Calculated properties

crystal; case; theory; remark; quadrupole coupling C_Q of ¹¹⁵In [MHz]
non-crystalline InGaZnO₄; In atom (bonded to 6 O at 2.09 to 2.34 Å), no defects, quench #6; r²SCAN with semicore states; "such values missed their lab check, which had only other elements; a learned potential made the glass"; -191